DFT results

Compound, System, Functional, Remark, Result
non-crystalline SiOₓ of composition x = 1.75 (Si40O70 cell), "reaction Si-Si + H2 → Si-H + H-Si of one molecule with one Si-Si bond, with the molecule sitting beside a chosen 2.35 Å Si–Si bond, before reaction, whose attacked Si is bonded to 3 O and 1 Si and whose leaving Si is bonded to 3 O and 1 Si at 105°, 112° and 116° to it", r2SCAN+rVV10, the glass is a bond-switching model, "internuclear distance r(Si–Si), attacked atom to leaving atom 2.35 Å; d(Si–H) between the attacked atom and the attacking atom from the molecule 6.00 Å; distance of the transferred hydrogen from the incoming molecule's attacking hydrogen 0.75 Å; leaving Si–transferred H separation 5.12 Å"
hydrogenated a-SiC containing 42 atom % H (Si40C44H60 supercell), "reaction Si-Si + CH3OH → Si-OCH3 + H-Si of one molecule with one Si-Si bond, at one 2.4 Å bond picked for a low transition state and for a low product, with the attacked Si bonded to 3 C and 1 Si, and the leaving Si to 3 C and 1 Si at angles of 96°, 101° and 118° to the bond, in the product", r2SCAN+rVV10, the glass is a bond-switching model, "internuclear distance r(Si–Si), attacked atom to leaving atom 3.59 Å; distance of the molecule's oxygen atom from the attacked silicon atom 1.68 Å; distance between the attacking molecule's oxygen and the transferring hydrogen 4.09 Å; leaving Si–transferred H separation 1.50 Å"